Ga4Al4Sb5As3 (P3m1); PBE0-1/3; calculated band gap: 1.37 eV
tetragonal In5ScLu4 (P4/mmm); PET-OMat-S (machine-learned potential) (remark: doubtful: it relaxed to a cell whose proportions differ from the given one's by over 8%); volume: 24.7 Å³ per atom
2H-WSe2 (P63/mmc), +2.25% shear strain between [11-20] and [1-100]; GFN1-xTB (tight binding); calculated band gap: 1.35 eV [experiment: unstrained WSe2 (layer-type, P63/mmc): band gap = 1.2 eV]
cubic CoRhScGe (F-43m), under an applied pressure of 15 GPa; DFT-r2SCAN; lattice constant a: 5.951 Å; density: 8.805 g/cm³; mean distance to the nearest neighbour: 2.577 Å; mean distance from the Rh site to its 8 nearest neighbours: 2.577 Å
rhombohedral NbY6Se12 (R-3); DFT-PBEsol; calculated band gap: 0.00 eV
rhombohedral InMoMg2O6 (R3), (0001)-plane biaxial strain: +2%; DFT-r2SCAN; largest spin moment on one atom: 0.857 μB; energy relative to the unstrained cell: 8.429 meV/atom; mean in-plane stress, positive in tension: 6.224 GPa
cubic Ga6Mo (Fm-3m); DFT-r2SCAN; density of states within about 0.2 eV of the Fermi level: 0.832 states/eV per atom
SrAg4Ge3 (P4/mmm), on the lattice of SrZn4Ge3; DFT-PBEsol; bulk modulus: 108 GPa